| Compound | Symmetry | Case | Functional | Result |
|---|---|---|---|---|
| MgCdPI | P3m1 | +1% biaxial strain in the (0001) plane | r²SCAN+D3(BJ) | volume 31.1 Å³ per atom |
| ordered AlP0.5As0.5 | R3m | -1% biaxial strain in the (0001) plane | PBEsol | volume 21.3 Å³ per atom |
| RuPtPdNi | Pmmm | - | PET-OMat-S (machine-learned potential) | volume 13.9 Å³ per atom |
| cubic perovskite SrHfO3 | - | +1.6% uniaxial strain along [110], other dimensions held | PBE | lowest optical phonon at the zone centre (negative if imaginary) -50.47 cm⁻¹; mean electronic relative permittivity 4.366; long-wavelength refractive index (mean over directions) 2.090 |
| Cs3ZnBr5 | I4/mcm | - | PET-OMAD-S (machine-learned potential) | volume 37.7 Å³ per atom |
| BeAl | P-6m2 | - | PBE | volume 12.8 Å³ per atom |
| Nb2VCN2 | P-3m1 | - | LDA | net magnetic moment 0.00 μB per atom |
| MgAu2Al | P63/mmc | -3% uniaxial strain along [0001], other dimensions held | PBE | uniaxial stress, positive in tension -5.723 GPa |